Na6FeS4 (P63mc): calculated and measured properties

### Lattice constant c
| source | value | notes |
|---|---|---|
| GGA-PBEsol | 6.844 Å | calculated |
| r²SCAN | 6.859 Å | calculated |
| lab | 6.91 Å | - |

### Lattice constant a
| source | value | notes |
|---|---|---|
| GGA-PBEsol | 8.842 Å | calculated |
| r²SCAN | 8.879 Å | calculated |
| lab | 8.95 Å | - |